orthorhombic Ca2Pt4Al3 intermetallic (space group Cmce) by DFT (r2SCAN) (remark: metallic, and in good metals electrons carry most of the heat) → bulk-to-shear modulus ratio 2.83, P-wave velocity V_P 4.34 km s⁻¹, speed of sound (transverse waves) 2.13 km s⁻¹, mean acoustic wave velocity 2.39 km s⁻¹, Debye temperature 272 K, minimal lattice thermal conductivity (k_min) 0.70 W/m·K
monoclinic C12H16Cu3N16O2 (space group C2/m) by r2SCAN+rVV10 → bulk-to-shear modulus ratio 2.72, P-wave velocity V_P 4.95 km s⁻¹, speed of sound (transverse waves) 2.46 km s⁻¹, mean acoustic wave velocity 2.76 km s⁻¹, Debye temperature 388 K, minimal lattice thermal conductivity (k_min) 1.2 W/m·K